Calculated properties

BaSrAg4Ge2Si2 (space group Amm2), +3% biaxial strain in the (001) plane
functional: SevenNet-l3i5 (machine-learned potential)
lowest optical-branch frequency at the BZ center (negative for an imaginary mode): 39.09 1/cm

ordered Sc0.5Ga0.5N (space group R-3m), uniaxial [11-20] strain of +2.4%
functional: DFT-PBEsol
volume per atom: 10.4 A^3/atom

Ga3Al2N2P3 (space group R3m)
functional: SevenNet-l3i5 (machine-learned potential)
G_VRH: 33.89 GPa
Hill Young's modulus EH: 89.89 GPa
c11: 139.9 GPa
c12: 73.62 GPa
c13: 47.62 GPa
c33: 157.7 GPa

In3AlP2As2 (space group Amm2), +1% uniaxial strain along [001]
functional: DFT-HSE06
maximum first-shell P–neighbour separation r_max: 2.595 angstrom
mean transverse strain ε_trans: -0.337 %

BaCaMg (space group I4mm), +2% (110) biaxial strain
functional: DFT-r2SCAN
remark: without LO-TO splitting
top zone-centre optical mode: 183 1/cm

Ag2CdGeS4 (space group I-4), +0.75% (001) biaxial strain
functional: DFT-HSE06
unit cell dimension a: 5.863 angstrom
unit-cell parameter c: 10.90 angstrom
volumetric mass density: 4.689 g/cm^3
mean nearest-neighbour distance: 2.360 angstrom
shortest Ag–X distance (X in the first shell): 2.557 angstrom
maximum first-shell Ag–neighbour separation r_max: 2.622 angstrom
measured: unstrained Ag2CdGeS4 (orthorhombic, Pmn2_1, Pmn21): density = 4.8334 g/cm³ (X-ray density)

Pd7Cu (space group Fm-3m)
functional: PET-OMat-S (machine-learned potential)
isotropic aggregate VP: 4.227 km/s
transverse elastic wave velocity in the polycrystal: 1.852 km/s
elastic-constant Debye temperature TD: 252.9 K

SrAuGa3 (space group I4mm), on the lattice of SrNiGa3
functional: DFT-r2SCAN
electron-phonon resistivity at 300 K: 14.2 μΩ·cm